1. monoclinic Li2Ba2ZrS5 in C2/m, biaxially strained by +0.5% in the (001) plane: evGW0@r²SCAN theoretical smallest direct gap 2.816 eV
2. V5Si in R-3m, on the lattice of Ti5Si: HISS (remark: doubtful: a control may not isolate what it is meant to, or may not be quite as described) lowest optical phonon at the zone centre (negative if imaginary) -170.9 cm⁻¹
3. CaRhAlSi2 in I-4m2: MACE-MPA-0 (machine-learned potential) shear modulus (Hill average) 53.72 GPa, Young's modulus (Hill average) 139.3 GPa, elastic constant C11 164.7 GPa, elastic constant C12 73.05 GPa, elastic constant C13 90.36 GPa, elastic constant C33 198.2 GPa
4. tetragonal MgZn2Se3 in I-4m2, biaxially strained by -3% in the (001) plane: HSE06 theoretical smallest direct gap 2.774 eV
5. tetragonal B2CTe in I-42d: r2SCAN volume 11.5 Å³/atom
6. GaAl3As3Sb in Cm: r²SCAN+rVV10 (remark: doubtful: it includes the strain energy of another functional's geometry) formation energy -0.46 eV/atom
7. Sr2YAgSe4 in P2/m: r2SCAN volume 27.3 Å³/atom
8. rhombohedral GeSbSe3 in R-3: optPBE-vdW formation energy -0.26 eV/atom